Compound; Space group; Case; Method; Result
trigonal Cd; P-3m1; face: (0 0 1); r²SCAN+rVV10, with faces that a learned potential relaxed and DFT didn't; 5 nm particle formation energy from slabs optimized with a machine learning potential rather than DFT 0.114 eV atom⁻¹
monoclinic Au3InPb; P2_1/c; -; r²SCAN; magnetic moment per atom 0.00 Bohr magnetons per atom